DFT results

- Sc2Sr3O5Se [P4/mmm], (001) slab: r²SCAN surface energy 0.7 J m⁻²